Computed values

(100)-oriented Rb$_2$NaZrOF$_5$ surface (space group I4mm, #107), 12.3 Å film | DFT (PBEsol) | surface energy per unit area: 0.33 J/m2
(001)-oriented NbVSi surface (space group Pnma, #62), 11.8 Å film | HSE06 hybrid DFT (remark: doubtful: it includes the strain energy of another functional's geometry) | surface energy per unit area: 3.09 J/m2